Task: estimate the DFT-r2SCAN result for Mn$_{6}$Ga$_{2}$N (P4/mmm, No. 123).
Answer: width of hyperbolic range 0.00 eV and mean interband ε2 from 800 to 2500 nm 29